When Fr2RbH3 in I4/mmm is calculated with revTPSS, the CBM effective mass is 0.45 mₑ.
We ran PBEsol on Zr$_{3}$PbO$_{8}$ in C222 and found that its CBM effective mass is 1.69 mₑ.
When Na$_{2}$CdCl$_{2}$Br$_{2}$ in I4/mmm is calculated with SOGGA, the CBM effective mass is 0.39 mₑ.
When Ba$_{2}$MgO$_{3}$ in Immm is calculated with r²SCAN+D4, the CBM effective mass is 0.52 mₑ.
When RbKTl$_{2}$Br$_{2}$Cl$_{2}$ in P2/m is calculated with LDA, the CBM effective mass is 0.41 mₑ.
We ran HLE17 on BaPbSe$_{2}$ in R-3m and found that its CBM effective mass is 0.33 mₑ.
We ran HISS on Mg2CdZn2Se5 in I-4m2 and found that its CBM effective mass is 0.17 mₑ.
When RaInO$_{6}$I in P312 is calculated with LDA, the CBM effective mass is 0.44 mₑ.
When InGa$_{2}$Al$_{2}$P$_{5}$ in R3m is calculated with optB88-vdW (remark: doubtful), the CBM effective mass is 0.40 mₑ.
We ran PBEsol on Sr$_{2}$BiTaO$_{6}$ in Fm-3m and found that its CBM effective mass is 0.57 mₑ.
We ran N12 on magnesium germanium nitride in R-3m and found that its CBM effective mass is 0.42 mₑ.
When NiHgF$_{6}$ in R-3 is calculated with r2SCAN, the CBM effective mass is 3.81 mₑ.
We ran MS1 on SnSiO$_{4}$ in P222$_{1}$ and found that its CBM effective mass is 0.69 mₑ.
When Mg2SeI2 in P-3m1 is calculated with rev-vdW-DF2, the CBM effective mass is 0.37 mₑ.
When InB$_{4}$PSb$_{3}$As in P1 is calculated with r2SCAN (remark: doubtful), the CBM effective mass is 0.30 mₑ.
We ran HSE06 on lanthanum dititanate in C2/m and found that its CBM effective mass is 1.91 mₑ.